DFT results

Calculations on NiSc3Si3 (space group C2/m) (structure optimized with r2SCAN, axes chosen so that c > a > b) with GGA-PBEsol yield a ρλ (constant λ, from direction-averaged σ) of 24.1 ×10⁻¹⁶ Ω m².

Calculations on gaseous TiI2 (name: titanium diiodide) with r²SCAN-D4//ωB97X-D3(BJ) yield a vertical ionization potential of 7.89 eV.

Calculations on MoOI* on Mo(111) with optB88-vdW//rev-vdW-DF2 (remark: the same calculation in rev-vdW-DF2 missed its lab check on binding energies) yield a harmonic Gibbs free energy of adsorption at 10 Pa and 200 °C of -5.69 eV, a harmonic Gibbs free energy of adsorption at 10 Pa and 300 °C of -5.40 eV and a harmonic Gibbs free energy of adsorption at 10 Pa and 400 °C of -5.10 eV.

With RPBE on rescaled r²SCAN geometries, we obtain for a freestanding 0.62-nm-diameter nanowire oriented along the [001] direction of RhSi (rhodium silicide) (space group Pnma) (14 atoms per unit cell, composition Rh7Si7, T = 300 K, transport along the wire axis) (remark: not checked against measurements) a G_ball (ΔE_F = -0.2 eV) of 0.512 G₀, a G_ball (ΔE_F = -0.1 eV) of 1.06 G₀, a G_ball (ΔE_F = +0.1 eV) of 1.03 G₀ and a G_ball (ΔE_F = +0.2 eV) of 1.40 G₀.

With RPBE on rescaled r²SCAN geometries, we obtain for a freestanding 1.06-nm-diameter nanowire oriented along the [0001] direction of WC (tungsten carbide) (space group P-6m2) (W12C12 per period, 24 atoms in total) (remark: this method missed its lab check on elements' work functions) a work function of 4.88 eV.

With HSE06-D3(BJ)//r²SCAN+rVV10, we obtain for the reaction Ga* + 3 F* + HCOOH(g) → Ga vacancy + GaF2(HCOO)(g) + HF(g) at a top Ga atom (originally bonded to 3 F and 2 O) on fluorinated (010)-oriented beta-phase Ga2O3, fluorine areal density 11.6×10¹⁴ cm⁻² (A = 1.37 nm² per surface cell) (remark: r2SCAN+rVV10 missed its lab check on which materials etch; the surface is metastable, as it has a lower form) an energy change of the overall reaction per etched atom of 3.92 eV.

With HSE06, we obtain for a Sn(Ga) center in GaSb (gallium antimonide) (remark: this method missed its lab check) a highest thermodynamically stable charge state of 1 e and a lowest stable charge state q of 0.00 e.

With optB88-vdW//r²SCAN+rVV10, we obtain for the reaction O-H* + Hf(NMe2)4 → O-Hf(NMe2)3* + HNMe2 (Hf(NMe2)4 = tetrakis(dimethylamido)hafnium) at a full inhibitor layer of ethanol (bound by EtOH + OH* → C2H5O* + H2O; 3.4 per nm²), less one molecule per cell, on amorphous MoO3 with 4.1 OH per nm² (a model of molybdenum's native oxide) (1.46 nm² cell) (remark: not checked against measurements; may be too low, as electrons probably enter the slab's coarsely sampled conduction band; one patch of a glass that a learned potential made) an energy of the adsorbed products relative to the separated reactants of -3.22 eV and an overall energy change of reaction from isolated reactants to isolated products of -2.07 eV.

With scalar-relativistic r²SCAN, we obtain for an isolated pair of neutral K and Hg atoms (lowest electronic state found) a HOMO eigenvalue at an interatomic distance of 2.2 Å of -1.90 eV, a HOMO eigenvalue at an interatomic distance of 2.4 Å of -2.37 eV, a HOMO eigenvalue at an interatomic distance of 2.6 Å of -2.40 eV, a HOMO eigenvalue at an interatomic distance of 2.8 Å of -2.43 eV, a HOMO eigenvalue at an interatomic distance of 3 Å of -2.47 eV and a HOMO eigenvalue at an interatomic distance of 3.25 Å of -2.51 eV.

Calculations on LuNi2Ge2 (space group I4/mmm) (r2SCAN structure) with LAK yield a ballistic conductance per unit area across the (001) plane of 0.772 ×10¹⁵ S/m², a ballistic conductance per unit area across the (100) plane of 0.645 ×10¹⁵ S/m², a ballistic conductance per unit area across the (110) plane of 0.622 ×10¹⁵ S/m², a ballistic conductance per unit area across the (101) plane of 0.687 ×10¹⁵ S/m² and a ballistic conductance per unit area across the (111) plane of 0.646 ×10¹⁵ S/m².

With HSE06, we obtain for a Be(B) center in c-boron nitride (lowest formation energy configuration for each q) (remark: not checked against measurements) an elastic dipole P at charge -1, Fermi level at the valence band maximum, with P_ij = P δ_ij (positive for expansion of the host) of 6.8 eV.

Calculations on SiN(C(CH3)(NCH(CH3)2))(CH(CH3)2) adsorbed on Ni-terminated δ-Ni2Si(100) (axes b < a < c) with r²SCAN+rVV10//rev-vdW-DF2 (remark: the same calculation in rev-vdW-DF2 missed its lab check; the surface itself rearranges) yield an E_f (vs. CH4(g), NH3(g), SiH4(g), H2(g)) of 4.87 eV.

With r²SCAN, we obtain for an O atom (bonded to 1 In, 1 Ga and 1 Zn; to 2 In, 1 Ga and 1 Zn without the defect; 3.05 Å from the defect) at interstitial H (charge -1; as a hydroxyl; nearest metals Ga at 2.2 Å, In at 2.6 Å, In at 2.6 Å, Zn at 2.9 Å and In at 3.4 Å) in amorphous InGaZnO4 (cooled at 270 K/ps) (remark: such values missed their lab check; a learned potential made the glass; it may ionize in a larger cell; metals trap two of the electrons, and in HSE06 such forms are almost never as stable as charge +1) a C_Q (e²qQ/h) of ¹⁷O of 5.64 MHz and a quadrupolar asymmetry parameter η_Q of 0.25.

Calculations on the reaction [C2H3O2]* + MoCl5 → Cl* + [C2H3O2]MoCl4 at a full inhibitor layer of acetic acid (bound by AcOH + OH* → C2H3O2* + H2O; 3.4 per nm²), less one molecule per cell, on a-SiO2 slab with 4.1 surface OH per nm² (slab cell with a surface area of 1.45 nm²) with rev-vdW-DF2//r²SCAN+rVV10 (remark: not checked against measurements; an unconfirmed saddle; one patch of a glass that a learned potential made; the slab has a lower form) yield an E_TS − E(separated reactants) of 0.67 eV and a transition-state energy relative to the adsorbed state of 1.61 eV.

Calculations on RP-phase Ba2TiO4 (stress-free, space group I4/mmm, the ideal Ruddlesden-Popper cell's axes a ≤ b, single domain at 0 K and fixed strain) with LDA (remark: the same calculation in r2SCAN+rVV10 missed its lab check; functionals disagree over twofold along one direction; functionals give different space groups) yield an average static dielectric constant of 227, a static dielectric constant along a of 331, a static κ along the b axis of 331 and a static permittivity parallel to the c axis of 19.8.

With HSE06, we obtain for a Re(In) center in c-indium oxide (lowest formation energy configuration for each q) (remark: not checked against measurements) a V_rel (q = +1, E_F = VBM) of -4.1 Å3 and a V_rel (q = +1, E_F = CBM) of 1.8 Å3.